Simulation summary

- gaseous GaMe2(OSiMe3)⁻, doublet, anion of: dimethyl(trimethylsiloxo)gallium: ωB97X-D3(BJ) charge on the Ga atom from Hirshfeld population analysis (HPA) 0.15 e, least positive methyl ligand charge (Hirshfeld) -0.32 e, most positive Hirshfeld partial charge among the CH3 ligands -0.31 e, Hirshfeld charge on the trimethylsiloxo ligand -0.53 e, net Hirshfeld spin population at the Ga site 0.70, Hirshfeld ρs per Me ligand 0.1
- gaseous GaCl2(OtBu), name: (tert-butoxo)dichlorogallium: ωB97X-D3(BJ) charge on the Ga atom from Hirshfeld population analysis (HPA) 0.57 e, Hirshfeld charge per Cl atom -0.19 e, net charge on the t-BuO group from Hirshfeld population analysis -0.18 e
- gaseous Ga(NEt2)2⁺, singlet, cation of: bis(diethylamido)gallium: ωB97X-D3(BJ) charge on the Ga atom from Hirshfeld population analysis (HPA) 0.67 e, least positive Hirshfeld charge on one diethylamido ligand 0.14 e, most positive Hirshfeld charge on one diethylamido ligand 0.19 e
- gaseous Ga(Me-amd)⁺, doublet, cation of: (N,N'-dimethylacetamidinato)gallium: ωB97X-D3(BJ) charge on the Ga atom from Hirshfeld population analysis (HPA) 0.69 e, Hirshfeld charge on the N,N'-dimethylacetamidinato ligand 0.30 e, net Hirshfeld spin population at the Ga site 0.73, Hirshfeld spin population on the N,N'-dimethylacetamidinato ligand 0.28
- gaseous GaHMe⁺, singlet, cation of: hydrido(methyl)gallium: ωB97X-D3(BJ) charge on the Ga atom from Hirshfeld population analysis (HPA) 0.92 e, Hirshfeld charge of the monatomic H ligand on the Ga center -0.01 e, Hirshfeld (stockholder) charge of the coordinated methyl group 0.09 e
- gaseous Ga(NEt2)3, name: tris(diethylamido)gallium: ωB97X-D3(BJ) charge on the Ga atom from Hirshfeld population analysis (HPA) 0.53 e, Hirshfeld charge on each diethylamido ligand -0.17 e
- gaseous GaCl2(OMe), name: dichloro(methoxo)gallium: ωB97X-D3(BJ) charge on the Ga atom from Hirshfeld population analysis (HPA) 0.59 e, least positive chlorine partial atomic charge (Hirshfeld) -0.19 e, Hirshfeld charge of the most positive chlorine atom -0.18 e, q_Hirshfeld(OMe) -0.22 e
- gaseous Ga(SiH3)⁺, doublet, cation of: (silyl)gallium: ωB97X-D3(BJ) charge on the Ga atom from Hirshfeld population analysis (HPA) 0.68 e, silyl Hirshfeld charge 0.32 e, net Hirshfeld spin population at the Ga site 0.54, Hirshfeld ρ_spin(SiH₃) 0.46
- gaseous GaMe2(OSiH3)⁺, doublet, cation of: dimethyl(siloxo)gallium: ωB97X-D3(BJ) charge on the Ga atom from Hirshfeld population analysis (HPA) 0.76 e, least positive methyl ligand charge (Hirshfeld) 0.09 e, most positive Hirshfeld partial charge among the CH3 ligands 0.28 e, Hirshfeld charge on the siloxo ligand -0.12 e, net Hirshfeld spin population at the Ga site 0.12, Hirshfeld spin population per methyl ligand (minimum value) 0.12
- gaseous GaF2, name: gallium difluoride: ωB97X-D3(BJ) charge on the Ga atom from Hirshfeld population analysis (HPA) 0.60 e, Hirshfeld charge per F atom -0.30 e, net Hirshfeld spin population at the Ga site 0.78, integrated spin density on each F atom (Hirshfeld partitioning) 0.11
- gaseous GaH2(NHMe), name: dihydrido(methylamido)gallium: ωB97X-D3(BJ) charge on the Ga atom from Hirshfeld population analysis (HPA) 0.42 e, charge from Hirshfeld population analysis on each terminal H bound to the central Ga -0.12 e, Hirshfeld charge on the methylamido ligand -0.17 e
- gaseous Ga(OMe)3⁻, doublet, anion of: trimethoxogallium: ωB97X-D3(BJ) charge on the Ga atom from Hirshfeld population analysis (HPA) 0.27 e, Hirshfeld charge per OMe ligand -0.42 e, net Hirshfeld spin population at the Ga site 0.70, sum of Hirshfeld atomic spin populations within each methoxy group 0.1
- gaseous GaF⁺, doublet, cation of: gallium monofluoride: ωB97X-D3(BJ) charge on the Ga atom from Hirshfeld population analysis (HPA) 1.16 e, charge on the F atom from Hirshfeld population analysis (HPA) -0.15 e, net Hirshfeld spin population at the Ga site 0.82, net Hirshfeld spin population at the F site 0.18
- gaseous GaH(NEtMe), name: (ethylmethylamido)hydridogallium: ωB97X-D3(BJ) charge on the Ga atom from Hirshfeld population analysis (HPA) 0.28 e, Hirshfeld charge of the monatomic H ligand on the Ga center -0.12 e, Hirshfeld group charge of the methylethylamido (NMeEt) ligand -0.15 e, net Hirshfeld spin population at the Ga site 0.74, Hirshfeld Nα − Nβ for the terminal H on the central Ga 0.14, Hirshfeld ρ_spin(NEtMe) 0.12
- gaseous GaH(OH)⁻, singlet, anion of: hydrido(hydroxo)gallium: ωB97X-D3(BJ) charge on the Ga atom from Hirshfeld population analysis (HPA) -0.28 e, Hirshfeld charge of the monatomic H ligand on the Ga center -0.29 e, Hirshfeld charge of the hydroxo ligand -0.43 e
- gaseous GaBr3(PMe3)⁻, doublet, anion of: tribromo(trimethylphosphine)gallium: ωB97X-D3(BJ) charge on the Ga atom from Hirshfeld population analysis (HPA) 0.12 e, Hirshfeld charge per Br atom -0.40 e, Hirshfeld charge on the trimethylphosphine ligand 0.09 e, net Hirshfeld spin population at the Ga site 0.52, integrated spin density on each Br atom (Hirshfeld partitioning) 0.15, spin population on PMe₃ (Hirshfeld) 0.03
- gaseous GaMeCl2⁺, doublet, cation of: dichloro(methyl)gallium: ωB97X-D3(BJ) charge on the Ga atom from Hirshfeld population analysis (HPA) 0.69 e, Hirshfeld (stockholder) charge of the coordinated methyl group 0.32 e, Hirshfeld charge per Cl atom -0.01 e, net Hirshfeld spin population at the Ga site 0.14, Hirshfeld spin population of the methyl group 0.67, integrated spin density on each Cl atom (Hirshfeld partitioning) 0.09
- gaseous GaBr3⁻, doublet, anion of: gallium tribromide: ωB97X-D3(BJ) charge on the Ga atom from Hirshfeld population analysis (HPA) 0.10 e, Hirshfeld charge per Br atom -0.37 e, net Hirshfeld spin population at the Ga site 0.64, integrated spin density on each Br atom (Hirshfeld partitioning) 0.12
- gaseous Ga(NCO)3⁺, doublet, cation of: tris(isocyanato)gallium: ωB97X-D3(BJ) charge on the Ga atom from Hirshfeld population analysis (HPA) 0.87 e, least positive Hirshfeld charge on one isocyanato ligand -0.13 e, most positive Hirshfeld charge on one isocyanato ligand 0.39 e, net Hirshfeld spin population at the Ga site 0.02, lowest Hirshfeld spin population on one isocyanato ligand 0.01, highest Hirshfeld spin population on one isocyanato ligand 0.97
- gaseous GaFCl⁻, singlet, anion of: chlorofluorogallium: ωB97X-D3(BJ) charge on the Ga atom from Hirshfeld population analysis (HPA) -0.06 e, charge on the F atom from Hirshfeld population analysis (HPA) -0.44 e, charge on the Cl atom from Hirshfeld population analysis (HPA) -0.50 e
- gaseous GaCl2(PH3)⁺, singlet, cation of: dichloro(phosphine)gallium: ωB97X-D3(BJ) charge on the Ga atom from Hirshfeld population analysis (HPA) 0.58 e, Hirshfeld charge per Cl atom -0.08 e, total Hirshfeld charge q of the PH3 moiety 0.58 e
- gaseous GaH(AsH3)⁻, doublet, anion of: (arsine)hydridogallium: ωB97X-D3(BJ) charge on the Ga atom from Hirshfeld population analysis (HPA) -0.58 e, Hirshfeld charge of the monatomic H ligand on the Ga center -0.26 e, Hirshfeld charge on the arsine ligand -0.17 e, net Hirshfeld spin population at the Ga site 0.71, Hirshfeld Nα − Nβ for the terminal H on the central Ga 0.03, Hirshfeld spin population on the arsine ligand 0.27
- gaseous GaCl(NMe3)⁻, doublet, anion of: chloro(trimethylamine)gallium: ωB97X-D3(BJ) (remark: more diffuse functions might bind the anion more; the ion is at best metastable) charge on the Ga atom from Hirshfeld population analysis (HPA) -0.44 e, charge on the Cl atom from Hirshfeld population analysis (HPA) -0.48 e, Hirshfeld charge on the trimethylamine ligand -0.08 e, net Hirshfeld spin population at the Ga site 0.82, net Hirshfeld spin population at the Cl site 0.05, Hirshfeld spin population on the trimethylamine ligand 0.13
- gaseous GaCl2(NH2)⁻, doublet, anion of: amidodichlorogallium: ωB97X-D3(BJ) charge on the Ga atom from Hirshfeld population analysis (HPA) 0.15 e, Hirshfeld charge per Cl atom -0.41 e, q_Hirshfeld(NH2 ligand) -0.32 e, net Hirshfeld spin population at the Ga site 0.71, integrated spin density on each Cl atom (Hirshfeld partitioning) 0.10, Hirshfeld spin population of the amido group 0.09
- gaseous GaMe(O2CH)⁻, singlet, anion of: (formato)(methyl)gallium: ωB97X-D3(BJ) charge on the Ga atom from Hirshfeld population analysis (HPA) -0.06 e, Hirshfeld (stockholder) charge of the coordinated methyl group -0.36 e, Hirshfeld charge on the formato ligand -0.58 e
- gaseous Ga(MeCp)Me, name: methyl(methylcyclopentadienyl)gallium: ωB97X-D3(BJ) charge on the Ga atom from Hirshfeld population analysis (HPA) 0.28 e, Hirshfeld charge on the MeCp ligand -0.15 e, Hirshfeld (stockholder) charge of the coordinated methyl group -0.13 e, net Hirshfeld spin population at the Ga site 0.60, Hirshfeld spin population on the MeCp ligand 0.15, Hirshfeld spin population of the methyl group 0.25
- gaseous Ga(SH)3⁻, doublet, anion of: tris(sulfanyl)gallium: ωB97X-D3(BJ) charge on the Ga atom from Hirshfeld population analysis (HPA) 0.04 e, Hirshfeld charge on each SH ligand -0.35 e, net Hirshfeld spin population at the Ga site 0.64, Hirshfeld spin population on each sulfanyl ligand 0.12
- gaseous GaH3(NMe3)⁻, doublet, in loosely held pieces, anion of: trihydrido(trimethylamine)gallium: ωB97X-D3(BJ) (remark: the ion is at best metastable) charge on the Ga atom from Hirshfeld population analysis (HPA) -0.27 e, net Hirshfeld spin population at the Ga site 0.84
- gaseous GaMe2(PH3), name: dimethyl(phosphine)gallium: ωB97X-D3(BJ) charge on the Ga atom from Hirshfeld population analysis (HPA) 0.19 e, Hirshfeld group charge of each methyl ligand -0.19 e, total Hirshfeld charge q of the PH3 moiety 0.19 e, net Hirshfeld spin population at the Ga site 0.65, Hirshfeld ρs per Me ligand 0.08, Hirshfeld spin population summed over the atoms of the phosphine ligand 0.18
- gaseous GaMe2(OEt), name: ethoxodimethylgallium: ωB97X-D3(BJ) charge on the Ga atom from Hirshfeld population analysis (HPA) 0.56 e, Hirshfeld group charge of each methyl ligand -0.15 e, Hirshfeld partial charge of the ethoxo group -0.27 e
- gaseous GaEt2⁺, singlet, cation of: diethylgallium: ωB97X-D3(BJ) charge on the Ga atom from Hirshfeld population analysis (HPA) 0.82 e, Hirshfeld group charge per CH2CH3 unit 0.09 e
- gaseous GaMe2(OAc)⁺, doublet, cation of: (acetato)dimethylgallium: ωB97X-D3(BJ) charge on the Ga atom from Hirshfeld population analysis (HPA) 0.67 e, least positive methyl ligand charge (Hirshfeld) 0.06 e, most positive Hirshfeld partial charge among the CH3 ligands 0.28 e, Hirshfeld charge on the acetato ligand -0.01 e, net Hirshfeld spin population at the Ga site 0.14, Hirshfeld spin population per methyl ligand (minimum value) 0.12